Computed values

Task: estimate the r2SCAN meta-GGA result for the (010) face of Mo$_2$Nb$_3$W (space group #8) (6.4-Å-thick slab).
Answer: N(E) within ~0.2 eV of E$_F$ 1.044 states/eV per atom

Task: estimate the r2SCAN meta-GGA result for AlCa$_2$Ni$_3$Si$_4$ (space group #115).
Answer: N(E) within ~0.4 eV of E$_F$ 0.386 states/eV per atom